First-principles data

r2SCAN predicts that Na2SrZn2O4 (C2/m) has a nearest neighbours (Zn–O) of 1.88 Å, a nearest neighbours (Na–O) of 2.36 Å and a nearest neighbours (Sr–O) of 2.48 Å.